Calculated properties

Within HSE06, LiNa2S4Ta [P-42m] (uniaxial strain ∥ [100]: +2%, transverse dimensions constant) is found to have a calculated direct band gap of 4.310 eV, an E_strain of 1.112 meV/atom and a uniaxial stress (tension positive) of 0.478 GPa.
Within HISS, ScInN2 [Cm] is found to have a calculated direct band gap of 3.246 eV, a polycrystalline shear modulus in the Voigt-Reuss-Hill approximation of 54.08 GPa, a VRH-averaged elastic modulus E of 145.2 GPa, a VRH Poisson's ratio of 0.343, a longitudinal sound velocity vl (polycrystalline) of 6.511 km s⁻¹ and a transverse sound velocity vt of the polycrystalline aggregate of 3.185 km s⁻¹.